Calculated properties

compound & symmetry & case & functional & remark & result \\
\hline
Ru₂Al₃ & I4/mmm & [100] axis strained uniaxially by +0.75% & r2SCAN & doubtful: the average over energy may be far from the value at the Fermi level itself, and can even change the other way & density of electronic states g(E) within roughly 0.2 eV on either side of the Fermi level 0.229 states/eV per atom \\
AuGe₄ & P3₁21 & lattice fixed to that of IrGe₄ & r2SCAN & - & average nearest-neighbour interatomic distance 2.501 Å; average distance from the Au site to its 8 nearest neighbors 2.621 Å \\
Ti3Co2PtSi3 & Cm & - & r2SCAN & - & min. Pt–1NN distance 2.448 Å; maximum distance from Pt to its first-shell neighbors 2.988 Å \\
TaMo₃Se₈ & P6̄m2 & (0001) in-plane biaxial strain of -0.8% & LDA+SOC & - & density of electronic states g(E) within roughly 0.4 eV on either side of the Fermi level 0.210 states/eV per atom \\
VPbO₂ & R3̄m & - & RPA@r²SCAN & - & formation energy from the elements -1.79 eV atom⁻¹ \\
HfV₅ & Cmmm & - & WC & - & volume 14.5 Å³ per atom \\
Cs₂CaMgAg₂S₄ & C222 & - & SevenNet-0+D3(BJ) (machine-learned potential) & - & volume 28.2 Å³ per atom \\
MgCd₂Hg₂Te₅ & I4̄m2 & [001] axis strained uniaxially by -2% & r2SCAN & - & volume 34.9 Å³ per atom \\
alpha-N & Pa3̄ & [110] axis strained uniaxially by -3.6% & rev-vdW-DF2 & - & strain energy per atom 0.145 meV atom⁻¹; tension-positive uniaxial stress -0.097 GPa \\
MnNi2 & C2/m & - & PBEsol & - & volume 10.8 Å³ per atom \\
Mg₃Al₂S₆ & R3 & lattice fixed to that of Mg₃Al₂Se₆ & PET-OMAD-S (machine-learned potential) & - & compression modulus 24 GPa \\
Al₂B₂P₃As & P3m1 & - & PET-MAD-S 1.6 (machine-learned potential) & - & volume 16.4 Å³ per atom \\